Simulation summary

H-terminated Ge(110) surface, one H atop each top Ge atom, after Cl substitution of 8.8 H nm⁻², periodic surface cell, 1.36 nm² in area
functional: r²SCAN+rVV10
remark: from a provisional projection
⟨ICOHP⟩ of Cl–Ge bonds, added Cl bound to 1 Ge: -6.53 eV
mean ICOBI per Cl–Ge bond, added Cl with 1 Ge neighbors: 0.91